We ran r2SCAN+rVV10 on ZrO2 in the tetragonal P42/nmc phase with 6.25% germanium and 6.25% cerium substitution on the cation sublattice (stress-free, Zr28Ge2Ce2O64 SQS supercell, one configuration) and found that its mean Born effective charge of Ge is 3.81 e, its mean Born effective charge of Zr is 5.46 e, its mean Born effective charge of Ce is 5.44 e and its mean Born effective charge of O is -2.68 e.